DFT results

When CeZnB₅O₁₀ in #14 is calculated with r2SCAN+U shifted to the HSE06 gap, the refractive index at 589 nm in a direction 11° from the a axis is 1.69, the refractive index along the b axis at 589 nm is 1.72 and the refractive index at 589 nm at 53° to the c axis is 1.72.
We ran r2SCAN+rVV10 on RbAgPS₃ in #12 and found that its conduction-band density-of-states effective mass is 0.89 m0, its CB effective density of states at room temperature is 2.1e+19 cm⁻³, its energy separation between the two lowest conduction bands is 0.89 eV, its valence-band hole effective mass is 1.3 m0, its hole DOS effective mass is 2.2 m0 and its effective density of states in the valence band at room temperature is 8.2e+19 cm⁻³.
When doubly ordered perovskite NaYNiWO₆ is calculated with r2SCAN+U, the effective hole mass along a direction tilted 5° from the normal to the a–b plane is 3.0 m0, the hole mass along the b-axis is 8.7 m0 and the hole effective mass at 5° from the a axis is 13 m0.
When C₁₂H₂₅Cl₃CuN₄ in #146 is calculated with r2SCAN+rVV10, the mn* parallel to the (001) plane is 48 m0 and the me* along c is 6.2 m0.